We ran r2SCAN-L on a neutral Al-on-Mg antisite in MgNi2Al (space group Fm-3m) (32-atom cell) and found that its density of states within about 0.4 eV of the Fermi level is 0.552 states/eV per atom. When a neutral vacant P site (Va_P) in CaPt₇Bi₂P₂ (space group No. 139) (24-atom supercell) is calculated with r2SCAN meta-GGA, the density of states within about 0.4 eV of the Fermi level is 0.398 states/eV per atom. When the (110) facet of PtNiCu₃ (space group No. 44) (8.4 Å thick film) is calculated with HSE06 hybrid DFT (remark: doubtful: it includes the strain energy of another functional's geometry), the surface energy is 1.4 J/m2. When a Ga-on-In substitution (Ga_In) in Nb₃In (space group No. 123) (1/8 substitution) is calculated with optB88-vdW (remark: doubtful: it includes the strain energy of another functional's geometry), the substitution energy is -0.4 eV.